DFT results

[DD-r2SCAN] 4H-silicon carbide, B–vacancy complex (B_Si–v_Si), energetically preferred configuration in each charge state (remark: the spin is unsure; the pair may not be bound; its two charges lie on unlike sites or axes; not checked against measurements): transition level above valence band (-2/-3) = 2.87 eV, pressure coefficient of the transition level's height above the valence band (-2/-3) = 10 meV/GPa, pressure coefficient of the transition level's depth below the conduction band (-2/-3) = -7 meV/GPa
[r2SCAN with a full core hole] amorphous In-Ga-Zn oxide (In:Ga:Zn = 2:1:1), O atom (neighbours In at 2.09 Å (which has 5 O), In at 2.13 Å (4 O), In at 2.29 Å (6 O), In at 2.30 Å (6 O); 2.55 Å from the defect) at an O vacancy (charge +2; the missing O was bonded to 3 In; nearest metals In at 2.2 Å, In at 2.5 Å, Ga at 2.7 Å, Zn at 2.7 Å and Zn at 2.8 Å), 1 eV broadening, energy scale calibrated to ZnO's measured peak (remark: not checked against measurements; a learned potential made the glass; includes a lasting rearrangement of the glass): peak cross-section of the O K-edge absorption (1st of 2 peaks) = 1.11 Mb, peak cross-section of the O K-edge absorption (2nd of 2 peaks) = 0.74 Mb
[BEEF-vdW on rev-vdW-DF2 geometries] pristine (100) face of MgO, ordered monolayer of the thiol C8H18S (R-SH → RS* + H*, R = octyl, H* on a surface anion), 3.25 molecules/nm², 2 per cell (remark: not checked against measurements; protons moved, so the layer isn't quite the equation's product): reaction energy per molecule (from the uncoated surface and the gas, negative if favourable) = -0.82 eV
[GGA-PBEsol] amorphous InGaZnO4 with 6.9 OH per nm², band of the O-H stretch of OH bonded to Ga and In (2 modes per cell) at the reacting site before the step O-H* + O-AlCl2* → (O)2AlCl* + HCl (earlier: AlCl3 monomer binds at O-H and loses Cl as HCl), 1.2 nm² cell (remark: not checked against measurements; one small patch, and a learned potential made the glass; other bonds also changed, which the equation doesn't show; rough, from few k-points): infrared intensity (per cell, summed over both in-plane directions) = 77 km/mol